According to MACE-MPA-0 (machine-learned potential), the (010) face of CoPtSi2Ti2 [P21/m] (d_slab = 5.6 Å) has a surface energy of 2.38 J/m^2.